DFT results

compound, symmetry, system, theory, remark, result
shorted MFM stack of RuAl(110)/o-Hf0.5Zr0.5O2(001) (Pca21)/RuAl(110), -, "8 cation planes thick, ordered alloy, CsCl-type RuAl strained to fit the film, abrupt single-domain model, polarization counted from cubic fluorite, with 1 O added for each outermost cation at its top interface, at the bottom electrode", TASK on r2SCAN+rVV10 geometries, the same calculation in r2SCAN+rVV10 missed its lab check; an electrode reconstructed; includes any change in the interface's bonding, Φn(P away from electrode) − Φn(P toward electrode) -0.16 eV
2H-WSe2 (P63/mmc) with Zr on 4.17% of the W sites (6.7×10²⁰ cm⁻³), -, "bulk layered crystal, periodic array of neutral dopants, at the undoped r2SCAN+rVV10 lattice, no spin-orbit coupling", HSE06 on r2SCAN+rVV10 geometries, not checked against measurements, calculated forbidden energy gap of the dopant-free host 1.497 eV
near-interface O vacancy complexed with 2 H atoms at a-Al2O3/β-Ga2O3(-201), -, 0.7 Å into the amorphous Al2O3 from interface 2, DFT-HSE06, one site in one model; the passivant doesn't stay bonded at the defect; its depth differs with its charge, net spin magnetic moment in charge state +4 0.00 μB
Rh impurity at the Sigma 3 (111) symmetric tilt boundary about [1-10] in bcc Mo, -, "substituting for Mo 1.9 Å from the boundary plane, one solute atom per 0.69 nm²", DFT-r2SCAN, this method missed its lab check, energy of the segregated solute minus that of the solute on a substitutional site in bulk Mo -0.61 eV
Si–O scission in SiO2 by F⁻(aq) with NH4⁺(aq) (cluster model: SiF3-OSiH3), -, "3 further explicit waters, etchant at 1 mol/L, its parts already together, associative path", LC-ωPBE-D3(BJ)/SMD//B3LYP-D4, this method missed its lab check, "overall free-energy barrier ΔG‡ (25 °C, largest climb from the reactants or any earlier minimum) 31.5 kJ mol⁻¹; log10 of the pseudo-first-order Eyring rate constant per bond in s⁻¹ at 25 °C and 1 mol/L preassociated etchant 7.3"
"aqueous Ge–Si hydrolysis (cluster: GeH(SiH3)(OH)-SiH3, model for: SiGe, reagent: H2O, assisting species: H3PO4)", -, "3 further explicit waters, etchant at 1 mol/L, direct path with no adduct", ωB97M-V/SMD//B3LYP-D4, this method missed its lab check, "Eel(reactant complex) − Eel(separated reactants) -40.1 kJ mol⁻¹; electronic energy of the first transition state relative to the separated reactants (Ge-O forms, Ge-Si breaks and H transfer) 114.9 kJ/mol; electronic energy of the first intermediate relative to the separated reactants (with the bond broken and a new group on the center) 118.7 kJ/mol; Eel(TS2, H transfer) − Eel(separated reactants) 117.3 kJ mol⁻¹; relative electronic energy of the second intermediate (bond cleaved, new group at the center, separated reactants set to zero) 114.2 kJ mol⁻¹; ΔE_elec of the third TS (2 H transfers) relative to the isolated reactants 119.0 kJ mol⁻¹"
intermediate of the gas-phase ligand exchange Al(CH3)2Cl + Al(N(CH3)2)3 → Al(N(CH3)2)(CH3)2 + Al(N(CH3)2)2Cl, -, "singlet, with both the old and the new bonds", PBE0-D3(BJ)//ωB97X-D3(BJ), not checked against measurements, relative enthalpy ΔH at 298 K (isolated reactants taken as zero) -180.2 kJ mol⁻¹
Ag solute at the Σ13 (31-40)/[0001] symmetrical tilt grain boundary of hcp Ru, -, one solute atom per 0.83 nm², DFT-r2SCAN, only its sign was checked against measurements; the host has moments that may be an artifact, "ΔW_sep per solute atom (Rice-Wang), as-cleaved solute site, negative for embrittlement -0.87 eV; ΔW_sep (solute at its as-cleaved surface site) -0.17 J/m²"
wurtzite gallium(III) nitride, #186, "Cd–S defect pair (Cd_Ga–S_N), charge +1, spin 1/2, about C1 symmetry, nucleus: Ga with 4 N at 1.93 to 1.95 Å, 1.95 Å from the atom with the most spin, the lower in isotropic coupling's size of 2 such", PBEsol on HSE06 geometries, the isotropic part lacks core polarization, ⁶⁹Ga isotropic hyperfine coupling -35.0 MHz; anisotropic part (A∥ − a_iso)/2 of the ⁶⁹Ga hyperfine interaction 1.48 MHz
Ge(111):H (1 H per top Ge), -, "etch step (*Ge)GeI3 + H(g) → *Ge• + GeHI3(g) (H• breaking the last Ge-Ge back bond), 1.25 nm² cell", r2SCAN+rVV10, "its k-points omit Γ, so the gap may be too wide", vacuum-aligned HOMO level of the starting slab -5.19 eV; lowest unoccupied level of the slab relative to the vacuum level before reaction -4.01 eV
4H-SiC, P63mc, "Mg on Si's site next to interstitial H, on the quasi-cubic site of Si, net spin 1 μB at charge 0 and 0 μB at charge -1", HISS + one-dimensional multiphonon theory with HSE06 coupling, "from an extrapolated curve; near or past the s-wave limit, so it only shows fast capture; such values missed their lab check badly, and real capture can be far faster", "direct nonradiative multiphonon hole capture cross section at room temperature, initial charge state -1 4.2e-14 cm²"
"Cu(acac)2* → Cu(acac)* + acac* step on θ-phase CuAl2(001), Al-terminated, bearing 1.6 adsorbed CH3CH(CH2)CH3 per nm²", -, "1.83 nm² cell, acac: acetylacetonate", r2SCAN+rVV10//rev-vdW-DF2, the same calculation in rev-vdW-DF2 missed its lab check on clean surfaces' barriers; the surface itself rearranges; counts from the reactant's rearranged layer, saddle-point energy with respect to the gaseous reactant -4.98 eV